Within r²SCAN+rVV10, the etch step (*N)2(*NH)Si(OH) + HF(g) + NH3(g) → (*N)2SiF(OH)···*NH2 + NH3(g) (HF adding across the Si-N back bond (to *NH), with NH3 as the proton's relay) on β-Si$_3$N$_4$(0001) surface with 6.0 OH groups and 6.0 NH groups per nm² (1.50 nm² surface cell) (remark: a proton is already shared or passed in the adsorbed state; the surface is metastable, as it has a lower form) is found to have a zero-point correction to the co-adsorption energy of both molecules before reaction of 0.20 eV.

Within DFT-r2SCAN, oxygen-site nitrogen in cubic Y$_2$O$_3$ (space group Ia-3) (spin magnetic moments of 0 and 1 μB in charge states +1 and 0, respectively) (remark: one charge is never the lowest (negative U); the spin is unsure; one vibration describes it poorly; such values missed their lab check) is found to have an effective phonon energy (charge +1, along the +1/0 configuration coordinate) of 65 meV, a Huang Rhys factor (charge 0, from the geometry of charge +1) of 100 and an effective phonon energy (charge 0, along the +1/0 configuration coordinate) of 38 meV.

Within r²SCAN+rVV10//rev-vdW-DF2, the reaction cyclo[C(CH3)(NCH3)N(CH3)SiH]* → SiHC(CH3)(NCH3)2* on Co(0001) (remark: the same calculation in rev-vdW-DF2 missed its lab check; the barrier may be far too high, as the path may not begin at the reactant's lowest pose; only an estimate, as no saddle converged) is found to have an activation barrier from the adsorbed reactant of 2.82 eV.

Vacancy-mediated migration of germanium in tetragonal Ru$_2$Al$_3$ (space group I4/mmm) (initial Ge substitution on the Ru sublattice with an Ru vacancy, most stable pair places Ge on an Al site, chemical-potential bounds set by the pure elements or zero vacancy formation energy, no other compounds considered) was studied in PBEsol on r²SCAN geometries (remark: the same calculation in r2SCAN missed its lab check; an upper bound; diffusion in real samples may be far faster), where its activation energy of diffusion with equilibrium vacancies (Ru-rich) equals 5.07 eV and its activation energy of diffusion with equilibrium vacancies (Al-rich) equals 3.39 eV.

Magnesium-site lithium paired with oxygen-site nitrogen in B1 MgO (charge 0, spin 1, about C2v symmetry, nucleus: N with 5 Mg at 2.19 to 2.25 Å and 1 Li at 2.28 Å, part of the defect and with the most spin) was studied in PBEsol on HSE06 geometries, where its isotropic ¹⁴N hyperfine coupling a equals 11.5 MHz, its axial ¹⁴N hyperfine coupling b (A∥ = a + 2b) equals -16.3 MHz, its quadrupole coupling eQVzz/h of ¹⁴N equals -6.22 MHz and its net spin on the atom (in its Voronoi cell) equals 1.364 electrons.

Within DFT-r2SCAN, an O atom (bonded to 3 In and 1 Zn; 3.30 Å from the defect) at an O vacancy holding one H (charge -1; as H on metal; the missing O was bonded to 2 In and 1 Zn; nearest metals In at 1.8 Å, In at 1.9 Å, Zn at 2.2 Å, Ga at 2.8 Å and Ga at 3.0 Å) in amorphous InGaZnO4 (remark: not checked against measurements; a learned potential made the glass; the structure isn't a minimum in HSE06; it may ionize in a larger cell; metals trap two of the electrons, and in HSE06 such forms are almost never as stable as charge +1; without the cell's charged background, about 0.2 eV higher per unit of positive charge; with the core hole its sign may differ) is found to have an initial-state O 1s binding-energy shift (relative to its element's mean in the defect-free film) of -0.29 eV and an initial-state O 1s binding-energy shift (relative to the same atom without the defect) of -0.26 eV.

Within PBE0-D3(BJ)/SMD//B3LYP-D4, Si-N bond scission by aqueous H$_3$PO$_4$ in Si(OH)$_3$-NHSiH$_3$ (a model cluster for Si3N4) (plus 2 explicit H2O, etchant conc. 1 M, proceeding associatively) (remark: this method missed its lab check) is found to have a Gibbs energy of the reactant complex relative to the separated reactants (25 °C) of 10.6 kJ/mol, a Gibbs energy of the first transition state relative to the separated reactants (Si-O forms, 25 °C) of 35.4 kJ/mol, a Gibbs energy of the intermediate relative to the separated reactants (adduct, 25 °C) of 1.2 kJ/mol, a Gibbs energy of the second transition state relative to the separated reactants (Si-N breaks, 25 °C) of 16.6 kJ/mol and a Gibbs energy of the product complex relative to the separated reactants (25 °C) of -43.7 kJ/mol.

A surface Ti atom (bonded to 6 O; 1.5 Å below the adsorbate-free surface's top heavy atom) beside reacted SiH2I2 (split into H2ISi (on O) and I (on Ti)) on hydroxylated anatase TiO2(001), with 4.7 terminal OH per nm² (coverage 0.78 per nm²) was studied in HSE06 ΔSCF on r²SCAN+rVV10 geometries (remark: its lab check passed, but had no case like this; the real surface's full reconstruction is left out; other products may be lower; less sure, as electrons probably drifted into a level that the hole pulls down; less sure for a transition metal in a compound), where its core-level Ti 2p3/2 binding-energy shift (relative to the substrate's own line) equals -0.73 eV.

Within ωB97M-V/SMD//B3LYP-D4, cleavage of the Sn-O bond of a Sn(OH)$_3$-OIn(OH)$_2$(H$_2$O) model cluster (oxide of In, Ga, Zn or Sn, e.g. IGZO, ITO) by HCl in water (extra explicit H2O: 3, etchant: 1 mol/L, preassociated, pathway: metal binds incoming ligand first) (remark: this method missed its lab check; the metal has fewer neighbors than in many solids, so may react far more easily than its film; the metal may hold too few waters; ωB97M-V's barriers on metals are below measured ones; forms with a further bridge, which can be much lower, were left out) is found to have a gas-phase electronic part of the Gibbs energy barrier at 25 °C of -0.1 kJ/mol, a continuum solvation part of the Gibbs energy barrier at 25 °C of 49.7 kJ/mol, a zero-point part of the Gibbs energy barrier at 25 °C of -0.6 kJ/mol, a thermal enthalpy part of the Gibbs energy barrier at 25 °C of -1.3 kJ/mol and an entropic (-TΔS) part of the Gibbs energy barrier at 25 °C of 2.7 kJ/mol.

(W, N) co-doped rutile TiO$_2$ with 1 W replacing Ti and 2 N replacing O in 16 formula units (putative ground state (lowest found), stress-free, Fmm2, ideal rutile cell axes a ≤ b, single domain at 0 K, constant-strain (clamped) response) was studied in DFT (LDA) (remark: the same calculation in r2SCAN+rVV10 missed its lab check; functionals disagree over twofold along one direction; the cell is polar, so this may be a frozen ferroelectric's response; undoped rutile TiO2 comes out much too soft), where its mean static permittivity equals 254, its static permittivity along a equals 236, its static permittivity along b equals 236 and its static permittivity along c equals 290.

Within self-consistent HSE06 on r²SCAN+rVV10 geometries, the CoSi$_2$(001)/Pca2_1-ZrO$_2$(001)/CoSi$_2$(001) junction in short circuit with Si termination of both electrodes (8 cation layers thick, fluorite-type CoSi$_2$ strained to match the film, abrupt interfaces, single domain, polarization relative to cubic fluorite) (remark: not checked against measurements; a hybrid is unreliable in the metal) is found to have an out-of-plane electric field in the film (negative if it opposes the polarization) of 0.5 MV/cm.

gas-phase oxidative addition of SiH$_2$Cl$_2$ at Ir(C$_2$H$_4$)(acac) to form IrH(SiHCl$_2$)(C$_2$H$_4$)(acac) (acac: acetylacetonate) was studied in ωB97X-D3(BJ), where its Hirshfeld charge on the Ir in the product equals 0.15 e.

an extra Br atom in amorphous W2N (in one cell, at the most stable site, with nearby atoms W 2.47, W 2.57, W 2.72, N 2.81, W 3.11 Å away, without zero-point energy) was studied in RPBE on rescaled r²SCAN geometries (remark: not checked against measurements; the glass itself settled at a site, which makes this unsure; a most stable site has a host atom moved to another place, and a lower one may have been missed; a learned potential made the glass), where its solution energy at the most stable site (per atom, from Br2 gas) equals 1.19 eV.

One Xe atom in amorphous TiSi2O6 (at one cell's bottleneck, in a ring of 2 Ti, 5 Si and 7 O atoms, centred 1.53 Å from the nearest atom of the undisturbed glass, closest contact Xe to Ti 2.74 Å) was studied in transition-state theory on r²SCAN+rVV10 (remark: not checked against measurements; a learned potential made the glass; bonds of the glass change; uncertain by an order of magnitude or more; a real film may be far more permeable), where its log10 of the permeability in mol/(m s Pa) (that cell's, dilute gas, 25 °C) equals -58.8, its log10 of the permeability in mol/(m s Pa) (that cell's, dilute gas, 200 °C) equals -42.5, its log10 of the permeability in mol/(m s Pa) (that cell's, dilute gas, 400 °C) equals -34.2 and its log10 of the permeability in mol/(m s Pa) (that cell's, dilute gas, 900 °C) equals -25.8.

A loss peak (mostly the O-H stretch of weakly hydrogen-bonded OH bonded to Si; the lower in wavenumber of 2 such) in the infrared difference spectrum (after less before, reacting groups only, field normal to the surface, 20 cm-1 line width) of the step O-HfI3* + H → O-HfI2* + HI (earlier: HfI4 binds at O-H and loses I as HI) on hydroxylated α-cristobalite SiO$_2$(101) (single silanols, 4.9 OH/nm²) (cell area 1.6 nm²) was studied in r²SCAN+rVV10 (remark: not checked against measurements; the product may have lower forms), where its infrared intensity lost (per cell, as that of one line of the same height) equals 120 km/mol.

Within DFT-PBEsol, the band of the rock of CH3 bonded to C (mixed with the twist of CH2 bonded to C and Zn; the highest in wavenumber of 4 such; one mode per cell) at the reacting site before the step ZnEt* → Zn* + Et* (earlier: ZnEt2 dissociates at its bond to Et) on bare Ru(0001) (1.0 nm² cell) (remark: not checked against measurements) is found to have an infrared intensity (per cell, field normal to the surface) of 0.0 km/mol.

Site-exchange disorder in cubic Al$_2$La (space group Fd-3m) (LRO parameter 0.01, ordered = 1, random = 0) was studied in DFT-PBEsol (remark: the lattice partly rebuilt itself on relaxing; a cell changed shape, which a film might not allow; not fully relaxed), where its root-mean-square displacement of the atoms from their lattice sites equals 1.34 Å and its largest principal strain against the perfect crystal at equal volume (in any cell, uncertain by up to 2 points) equals 7.7 %.

Within LC-ωPBE-D3(BJ)/SMD//B3LYP-D4, aq. HO$_2$⁻ oxidation of In(OH)$_2$(H$_2$O)-PH$_2$ (In-P bond, cluster model for InP) (stepwise oxidation mechanism, 3 additional explicit waters, etchant concentration 1 mol/L) (remark: this method missed its lab check; in ωB97M-V/SMD it lies below a neighboring minimum, so is no barrier from that side; includes the metal's uptake of water; the metal may hold too few waters) is found to have a Gibbs energy of the second transition state relative to the separated reactants (In-O forms, 25 °C) of -355.8 kJ/mol.

Within r²SCAN+rVV10 on r²SCAN geometries, cleavage fracture on a (100) plane decorated with Sc_Mo substitutional defects in cubic Mo (space group Im-3m) (Γ_Sc = 2.52 nm⁻² (1 per 4 primitive 2D cells), cell charge q = 0, cleaved between atomic planes spaced by 1.58 Å) (remark: not checked against measurements; r2SCAN probably overstates the clean faces' magnetism) is found to have a change in the rigid work of separation per Sc atom (from the pure crystal's) of -1.67 eV, a peak traction (in rigid separation, estimated at r2SCAN's peak opening) of 41.1 GPa and a relative change in the peak traction (from the pure crystal's, estimated at r2SCAN's peak opening) of -7.8 %.

Within DFT-HSE06, As_Ga near the interface of pseudomorphic In$_{0.5}$Ga$_{0.5}$As on InP(001) (in In$_{0.5}$Ga$_{0.5}$As, 5.2 Å from interface 1, bonded to 4 As atoms) (remark: one site in one model; this method missed its lab check) is found to have a transition level above valence band of In0.5Ga0.5As (+2/+1) of 0.19 eV, a transition level below conduction band of In0.5Ga0.5As (+2/+1) of 0.32 eV, a transition level above valence band of InP (+2/+1) of 0.66 eV, a transition level below conduction band of InP (+2/+1) of 0.67 eV, a transition level above valence band of In0.5Ga0.5As (+1/0) of 0.48 eV and a transition level below conduction band of In0.5Ga0.5As (+1/0) of 0.04 eV.

Within r²SCAN+rVV10, one CH$_4$ molecule on free-standing monolayer 1H-MoS$_2$ with a hole of one ring (three Mo and three S columns) (chemisorbed) (remark: one such state, which may not be the lowest) is found to have a distance of its centre of mass from the sheet's mid-plane of 0.04 Å, a lateral distance of its centre of mass from the defect's centre of 1.14 Å, a Bader charge of the molecule of 0.02 e, a shortest distance from the molecule's C to the sheet's Mo of 2.51 Å, a shortest distance from the molecule's H to the sheet's Mo of 2.16 Å and a longest C-H bond length in the molecule of 1.115 Å.

Within HSE06 on r²SCAN geometries, Si3Ge (P-4m2) with Sn on 1.04% of the Si sites (3.8×10²⁰ cm⁻³) (ordered alloy, periodic array of neutral dopants, site beside 2 Si and 2 Ge, at the undoped r2SCAN lattice, site symmetry mm2, no spin-orbit coupling) (remark: not checked against measurements; another form is close in energy, and other methods may prefer it) is found to have an energy of the conduction valley at 0.33 of the way from Γ to Z relative to the band edge (undoped host) of 0.180 eV and a change on doping in the energy of the conduction valley at 0.33 of the way from Γ to Z relative to the band edge of 0.001 eV.

Vacancy-mediated migration of potassium in hexagonal TaN (space group P-62m) (substitutional on the Ta site, paired with V_Ta) was studied in DFT-r2SCAN (remark: not checked against measurements; activation energies built on it missed their lab check), where its migration barrier (within the (001) plane) equals 5.34 eV, its upper bound on the migration barrier (in all three dimensions) equals 6.72 eV and its top of the highest hop in which the guest moves (above the lowest guest-vacancy pair) equals 1.81 eV.

Within PBEsol ΔSCF on r²SCAN+rVV10 geometries, an Al atom (in CH6AlN2; bonded to N and C, and to 2 N of the surface) of the adsorbed product of the step N-AlMe2* + N2H4 → N-AlMe(NHNH2)* + CH4 (earlier: AlMe3 monomer binds at N-H and loses Me as CH4) on AlN(10-10) with one NH$_2$ on each surface Al atom and one H on each surface N atom (adsorbate coverage of 1.08 per nm²) (remark: not checked against measurements; the product may have lower forms) is found to have a core-level Al 2p3/2 binding-energy shift (relative to Al bonded to 3 C in gaseous AlMe3) of -2.20 eV.